First-principles data

the reaction Rh(EtCp)(cod)* → Rh(cyclo[C(CHCH3)CHCHCHCH])(cod)* + H* on Rh(211), cod: 1,5-cyclooctadiene
functional: r2SCAN+rVV10//rev-vdW-DF2
remark: the same calculation in rev-vdW-DF2 missed its lab check; an adsorbate's ring lies on the surface, and has nearly left its metal; the slab's lower magnetic state isn't used
activation barrier relative to the adsorbed reactant: 0.46 eV

reaction Ir(C2H4)2(acac)* → Ir(C2H4)2* + acac* on Ir(111) precovered with 5.6 CO per nm², 1.61 nm² cell, acac: acetylacetonate
functional: RPBE//rev-vdW-DF2
remark: DFT didn't follow the whole path; the reactant is unbound in this method, so this means little
activation barrier relative to the adsorbed reactant: 0.61 eV

the reaction Ru(dmpd)2* → Ru(CH3C(CH)CHC(CH2)CH3)(dmpd)* + H* on Ru(10-15) precovered with 11.8 H per nm², 1.69 nm² cell, dmpd: 2,4-dimethylpentadienyl
functional: optB88-vdW//rev-vdW-DF2
remark: the same calculation in rev-vdW-DF2 missed its lab check on clean surfaces' barriers; an adsorbed state may be short-lived
activation barrier relative to the adsorbed reactant: 0.04 eV